Formula, System, Method, Remark, Zr 3d core-level shift relative to the perfect crystal [eV]
baddeleyite (ZrO2), "vacancy–Sc defect pair (V(O)–Sc(Zr)), charge +1, on the O site with 3 Zr at 2.05 to 2.16 Å, atom: Zr with 6 O at 2.03 to 2.16 Å, 2.3 Å from the defect", PBEsol ΔSCF on r²SCAN geometries, "such values missed their lab check, which had only other elements", 0.32